{"formula": "MoLi₉N₅", "sg": "#82", "xc": "DD-RSH-CAM with spin-orbit coupling", "computed band gap [eV]": 4.10}
{"formula": "NbPd3Te", "sg": "Pmmn", "xc": "r2SCAN", "cell volume per atom [Å3/atom]": 19.4}
{"formula": "Sn₂Zn₂MgLi₂S₈", "sg": "#81", "xc": "r2SCAN", "magnetic moment [Bohr magnetons per atom]": 0.00}
{"formula": "Ho2S3", "sg": "R-3c", "lab value": "Ho2S3 (monoclinic, P21/m): density 5.92 g/cm³", "xc": "HSE06", "crystallographic density Dx [g/cm^3]": 5.69, "formation energy with respect to competing phases [meV per atom]": 23}
{"formula": "Mg₁₀Sb₂Te₇", "sg": "#166", "xc": "HSE06", "computed band gap [eV]": 0.94}
{"formula": "CoGeO₄", "sg": "#65", "xc": "r2SCAN", "formation energy from the elements [eV atom⁻¹]": -1.41}
{"formula": "ZrLaRbO₄", "sg": "#113", "xc": "r2SCAN", "cell volume per atom [Å3/atom]": 16.6}
{"formula": "TiCu₂O₃", "sg": "#227", "xc": "HSE06", "computed minimum direct band gap [eV]": 1.10, "crystallographic density Dx [g/cm^3]": 4.83, "formation energy with respect to competing phases [meV per atom]": 169}
{"formula": "Hf₃Y₂N₆", "sg": "#12", "case": "neutral nitrogen vacancy (V(N))", "xc": "r2SCAN", "change in net spin moment caused by a single vacancy [Bohr magnetons]": 0.00}
{"formula": "CaBaSi", "sg": "#189", "xc": "r²SCAN+rVV10", "crystallographic density Dx [g/cm^3]": 3.48, "formation energy with respect to competing phases [meV per atom]": 58, "atomization energy per atom [eV atom⁻¹]": 3.58, "DOS(EF) [per eV per atom]": 0.01}
{"formula": "ThLa₂", "sg": "#139", "xc": "r²SCAN+rVV10", "cell volume per atom [Å3/atom]": 34.4}
{"formula": "Ru₅Nb₂SiB₂", "sg": "#127", "xc": "r2SCAN", "shear elastic modulus [GPa]": 164, "E [GPa]": 416}
{"formula": "C₆H₈O₂N₂S", "sg": "#2", "xc": "r²SCAN+rVV10", "compression modulus [GPa]": 14}
{"formula": "(0001) Mo₂Ta₅Pd₂N₆ surface", "sg": "#194", "xc": "RPBE", "E_ads(H) from RPBE [eV]": -0.19}
{"formula": "La10Os7Ir3Si10", "sg": "P-4m2", "case": "(001) surface", "xc": "RPBE", "E_ads(O) from RPBE [eV]": -1.69}
{"formula": "MoTaThO₆", "sg": "#14", "xc": "r²SCAN+rVV10", "compression modulus [GPa]": 190}